Calculated properties

Calculations on CsVCl3 (P6_3/mmc) with r2SCAN+U+rVV10 yield an electron eff. mass (ab plane) of 6.2 mₑ and a c-axis electron effective mass of 3.9 mₑ.
With r2SCAN, we obtain for Fe4Zn (Fmmm) an elastic shear modulus of 62.1 GPa, a Young's modulus E of 164 GPa, a ν of 0.32, a mass density of 7.94 g/cm3, a bulk modulus of elasticity of 152 GPa and an elastic anisotropy index Aᵁ of 2.2.
Calculations on Eu3MnO6 (R-3) with HSE06 yield a calculated E_g of 0.00 eV.
With r2SCAN, we obtain for RbLi4Cu3F12 (Im-3) a reflectance at a wavelength of 450 nm of 7 %, a reflectance at a wavelength of 550 nm of 9 %, a reflectance at a wavelength of 633 nm of 8 % and a reflectance at a wavelength of 650 nm of 8 %.
With r2SCAN+U+rVV10, we obtain for C4H6MnO6 (P212121) a ΔE to next VB (same spin) of 0.00 eV.
Calculations on Sr2IrAl3 (P6_3/mmc) with r2SCAN yield a product of resistivity and electron mean free path along the least favourable axis of 30.2 ×10⁻¹⁶ Ω m².
Calculations on Pd3CuZn2 (Cmmm) with r2SCAN yield a palladium 4d occupation number per atom of 9.6, a centre of gravity of the occupied Pd 4d states with respect to the Fermi energy of -3.30 eV, a copper 3d occupation number per atom of 9.8, a centre of gravity of the occupied Cu 3d states with respect to the Fermi energy of -2.40 eV, a zinc 3d occupation number per atom of 10 and a centre of gravity of the occupied Zn 3d states with respect to the Fermi energy of -7.49 eV.
Calculations on Y3Pd3Al8 (Immm) with r2SCAN yield a mean atomic volume of 18.6 Å³/atom.
With r2SCAN+rVV10, we obtain for NaSCN·2H2O (C2/c) an energy separation between the two highest valence bands of 0.04 eV.
With r2SCAN+rVV10, we obtain for Rb2Er2HfTe6 (C2/m) a ΔH_f of -1.43 eV per atom.
Calculations on CsCoC4O4 (I-4) with r2SCAN shifted to the HSE06 gap yield a threshold energy for direct absorption of 1 per micrometer of 5.26 eV, a calculated E_onset − E_g of 0.20 eV, a threshold energy for direct absorption of 10 per micrometer of 5.34 eV, an optical absorption coefficient for vertical transitions at a wavelength of 589 nm of 0.00 per μm and a photovoltaic efficiency limit of a 0.5 μm film from direct optical transitions of 0.0 %.
With r2SCAN, we obtain for La2Pt4Al3Ge (P-4m2) a spectral extent of optical hyperbolicity of 0.00 eV and a mean imaginary part of the interband dielectric function from 800 to 2500 nm of 39.